First-principles data

- alpha-AuTi: r2SCAN-L density of states N(E) averaged over approximately EF ± 0.4 eV 0.586 states/eV per atom
- ScBr₃ (No. 148), nanosheet, number of layers: 2: r2SCAN+D3(BJ) electron affinity (EA) 4.2 eV
- Al₄GaIn₃As₈ (No. 6): DD-r2SCANH computed widest DOS gap near the Fermi level EF 1.726 eV, computed gap between the highest occupied and lowest unoccupied levels 1.726 eV
- SnAlMn₄C₂ (No. 187), (112̄0) slab, 5.9 Å thick film: HSE06 (remark: not the ground state) computed band-gap energy 0.0 eV
- Pb₈Se₃Te₅ (No. 10), Sb_Te (site 1 of 3), substituted fraction x = 1/10: SCAN+rVV10 (remark: doubtful: it includes the strain energy of another functional's geometry) substitution energy 1.2 eV
- Ba2ZrRuO6 (I4/mmm), N substituting for O, 1 in 18: PBEsol density of states N(E) averaged over approximately EF ± 0.4 eV 0.348 states/eV per atom, spin polarization around the Fermi energy -38.20 %, net magnetic moment of the simulation cell (spin only) 3.506 Bohr magnetons, maximum spin magnetic moment on a single atom 1.135 Bohr magnetons
- Al₂IrCr (No. 225): r²SCAN Debye temperature (elastic) 361.5 K
- Pb₄Sr₂TeSe₅ (No. 5): PET-OMat-S (machine-learned potential) G_Hill 22.05 GPa, VRH Young's modulus 56.28 GPa, highest phonon frequency at q = 0 for the cell used in the calculation 139.0 cm-1, excess enthalpy over a mechanical mixture of Immm SrPb₂Te₃ and Immm SrPb₂Se₃ 8.564 meV/atom, Poisson's ratio (Voigt–Reuss–Hill average) 0.276, polycrystalline longitudinal sound velocity 3.263 km/s
- RuW₂Ta₂ (No. 139): HSE06 density of states N(E) averaged over approximately EF ± 0.4 eV 0.522 states/eV per atom
- CsCl-type LuCd (Pm-3m), (110) surface, 15.3 Å film: rMS-RPBEl work function 3.7 eV
- Mo₃TaSSe₇ (No. 156), neutral Sᵢ, supercell of 36 atoms: HLE17 density of states N(E) averaged over approximately EF ± 0.4 eV 0.321 states/eV per atom
- PtNi2, (010) film, about 11 Å thick, with Fe for the outermost Ni: PBEsol computed band-gap energy 0.0 eV
- Ag₃Ni₂PtO₆ (No. 12), (010) slab, 13.5 Å thick film: r²SCAN work function 5.2 eV
- AlGaBN₃ (No. 36), neutral Al_Ga, 24-atom cell, chemical potentials of the pure elements: r2SCAN+D3(BJ)-ATM energy of formation -2.0 eV
- Al6NAsSb4 (C2), Bi substituting for Sb (site 1 of 4), 1 in 16: HSE06 substitution energy 0.7 eV
- ZrNi₂Ge₂ (No. 129), (100) slab, 5.7 Å thick film: r²SCAN work function 4.3 eV